{"compound": "Be2AsP7", "space_group": "P1", "method": "evGW0@r²SCAN", "remark": "doubtful: the step to a band edge, which was taken from another method's bands, may not hold here", "calculated direct gap E_g,dir [eV]": 0.534}
{"compound": "PbCdSn2Te4", "space_group": "P2/m", "method": "PBEsol", "mean atomic volume [A^3/atom]": 31}